DFT results

At the DD-r2SCANH with spin-orbit coupling level, tetragonal Ag1 Cu2 Ta1 Te4 (P-42m, No. 111) shows a DD-r²SCANH E_g(min. direct) − E_g(fundamental) of 0.62 eV.